Calculated properties

With DFT-PBEsol, we obtain for gamma-nickel orthosilicate (nonmagnetic calculation) a relative energy E$_{rel}$ (FM-initialized state taken as zero) of 684.5 meV per Ni atom.

Calculations on NiWO4 [P2/c] (no spin) with PBE+U (remark: doubtful: it includes the strain energy of another functional's geometry) yield a relative energy E$_{rel}$ (FM-initialized state taken as zero) of 2343 meV per Ni atom.